Simulation summary

At the r²SCAN+rVV10 level, LiCuFe₂Se₄ (I-4, #82) shows a calculated density of 4.80 g cm⁻³, an energy relative to competing phases of 14 meV per atom and a cohesion energy of 3.85 eV/atom.